Computed values

PET-OMat-S (machine-learned potential) run on triclinic FH7O2V4 in P1 (remark: doubtful: the cell and its end members may not have kept one structure) finished: energy of mixing from V2OF4 and V2OH4 in the C2/c structure = 25.75 meV/atom